First-principles data

| crystal | case | functional | magnetic moment per atom [Bohr magnetons per atom] |
|---|---|---|---|
| Pt8V | (110)-oriented slab, approximately 12 Å thick, with Ni on the outermost Pt sites | DFT (PBEsol) | 0.0 |